Simulation summary

| crystal | space group | functional | direct optical absorption onset E_onset at 1 μm⁻¹ [eV] | calculated absorption onset relative to the band gap [eV] | direct optical absorption onset E_onset at 10 μm⁻¹ [eV] | α at 589 nm (direct transitions only) [per μm] | ideal solar conversion efficiency of a 0.5 micron thick PV cell without phonon-assisted absorption [%] |
|---|---|---|---|---|---|---|---|
| KFeCl4 (potassium tetrachloroferrate(III)) | Pnna, #52 | r2SCAN+U+rVV10 shifted to the HSE06 gap | 3.78 | 0.02 | 3.86 | 0.00 | 0.3 |
| Bi2InGaO6 | P21/c | r2SCAN shifted to the HSE06 gap | 4.06 | 0.09 | 4.24 | 0.00 | 0.0 |
| Fr2LiAsO4 | Cmc21 | r2SCAN shifted to the HSE06 gap | 5.90 | 0.70 | 6.63 | 0.00 | 0.0 |
| LiCaMgSiN3 | C2/m, #12 | r2SCAN shifted to the HSE06 gap | 4.63 | 0.44 | 5.25 | 0.00 | 0.0 |
| Y2O2(CN2) | P63/mmc | r2SCAN shifted to the HSE06 gap | 5.91 | 0.72 | 6.08 | 0.00 | 0.0 |
| BaMn2V2O8 | R-3, #148 | r2SCAN+U shifted to the HSE06 gap | 3.50 | 0.02 | 3.80 | 0.00 | 1.3 |
| C2H2N10Rb2 | P21/c, #14 | r2SCAN+rVV10 shifted to the HSE06 gap | 5.67 | 0.05 | 5.71 | 0.00 | 0.0 |
| C16H14O6Zn | P21, #4 | r2SCAN+rVV10 shifted to the HSE06 gap | 3.51 | 0.02 | 3.51 | 0.00 | 1.2 |